Simulation summary

When a pair made of an O vacancy and La on the Hf site (V(O)–La(Hf)) in monoclinic HfO2 (at the O site with 3 Hf neighbors (average distance 2.08 Å), spin moment 0 μB in the +1 charge state and 1 μB in the 0 charge state) is calculated with DD-r2SCAN (remark: such barriers missed their lab check, and real ones can be far lower), the classical capture barrier from the configuration-coordinate curves (electron capture at charge +1) is 0.18 eV and the Marcus capture barrier (electron capture at charge +1) is 0.16 eV.